Computed values

## Pb7S2Te5 in P-1, substitutional Na impurity at the Pb site (next to 6 Te), 1 in every 14 substituted
GGA-PBEsol results
substitutional energy: -0.37 eV

## LiFeAl2O6 in C2/m, (010) surface, 4.2 Å film
GGA-PBEsol results
remark: not the ground state
valence band maximum below the vacuum level: 6.04 eV

## Sc2IrAg in P4/mmm
mBEEF results
DOS within ~0.4 eV of EF: 0.569 states/eV per atom

## (001)-oriented Mn4Al3 surface in I4/mmm, 10.4 Å thick
HSE results
DOS within ~0.2 eV of EF: 0.624 states/eV per atom

## (100)-oriented PtAu surface in Cmmm, 5.6 Å thick
EV93 results
remark: doubtful
DOS within ~0.2 eV of EF: 0.722 states/eV per atom

## Zn4SSeTe2 in R3m, substitutional Sb impurity at the Zn site (next to 3 S and 1 Te), 1 in every 16 substituted
PET-OMat-S (machine-learned potential) results
substitutional energy: 2.05 eV

## Ta2NbW5 in P-4m2, substitutional Ti impurity at the Nb site, 1 in every 4 substituted
GGA-PBEsol results
DOS within ~0.4 eV of EF: 0.594 states/eV per atom

## Sc3VO7 in C222_1, substitutional Zr impurity at the vanadium site, 1 in every 4 substituted
HSE results
theoretical maximum bandgap in the neighbourhood of the Fermi energy: 2.951 eV
theoretical electronic gap between occupied and empty levels: 0.000 eV

## Cu4BeZnGe2Se6Te2 in Pm
r²SCAN results
energy relative to the composition-weighted average of Cu2ZnGeSe3Te and Cu2BeGeSe3Te in their Cm forms: 4.424 meV atom⁻¹

## K2Rb2CdP2 in R3m
GGA-PBEsol results
CBM effective mass: 0.26 mₑ

## CaAu2GaAl, (100) film, about 8 Å thick, with Zn for the outermost Al
HSEsol+SOC results
electron work function: 3.80 eV

## LaRuSi2 in P2_1/m
GGA-PBEsol results
atomic volume: 18.7 Å³ per atom